DFT results

compound & symmetry & method & magnetic moment [μB/atom] \\
\hline
cubic CaCoO2 & Fd-3m, No. 227 & r2SCAN+U & 0.75 \\
orthorhombic MnRuY & Imma, No. 74 & DFT (r2SCAN) & 0.00 \\
monoclinic CoCr4S8V & P2/m, No. 10 & DFT (r2SCAN) & 0.00 \\
orthorhombic AsEuLi & Pnma, No. 62 & DFT (r2SCAN) & 2.33 \\